formula  space group  case  theory  density of states within about 0.4 eV of the Fermi level [states/eV per atom]
SrCa3Mg  Pm-3m  scandium at the strontium position (Sc(Sr)), 1/6 substitution  DFT-PBEsol  1.164
ordered InAs0.25Sb0.75  P-1  neutral indium-on-antimony antisite (In(Sb)) (site 2 of 2), cell size N_atoms = 32  DFT (LDA)  0.499
HfPdAgIn  F-43m  Cd substituting for In, 1 in 8  DFT (r2SCAN)  0.405
MgIrP  Pnma  -  OFR2  0.328
Fe2Si3  P-3m1  neutral silicon vacancy (V(Si)) (11-fold site), cell size N_atoms = 30  DFT (r2SCAN)  0.657
Zr3Ag  Pm-3n  cadmium at the silver position (Cd(Ag)), 1/8 substitution  vdW-DF2  1.190
Au2Cu4Sn3Bi3  P3m1  Ag substituting for Au (next to 6 Bi and 2 Cu), 1 in 6  hybrid DFT (HSE06)  0.370
Y2TaPt9  P4/mmm  neutral platinum vacancy (V(Pt)) (site 2 of 4), cell size N_atoms = 24  hybrid DFT (HSE06)  0.286